Calculated properties

HSE06 gives F at an interstitial site paired with H at an interstitial site in alpha-Ge (remark: shallow levels aren't counted) an only stable charge state of 0 e.
HSE06 gives Be incorporated on the Ga sublattice paired with Sn incorporated on the Ga sublattice in ZB GaAs (remark: shallow levels aren't counted) an only stable charge state of 0 e.